Calculated properties

Calculations on a near-interface Si dangling-bond defect (two Ge neighbors, one O neighbor) in HfO₂/SiO₂/strained Si₀.₇₅Ge₀.₂₅(001) (lattice-matched in plane to Si) (0.4 Å into the Si0.75Ge0.25 from interface 4, the lower (001) face of Si0.75Ge0.25 against SiO2, total charge 0, reaction: among the atoms of Si-H + HCl, a step that breaks Si-H, O-H and Hf-Cl and forms Si-Cl and H-H) with RPBE (remark: one path at one site in one model; the products have a lower arrangement; not checked against measurements) yield an E_FS relative to isolated neutral passivated site + HCl(g) of 0.27 eV.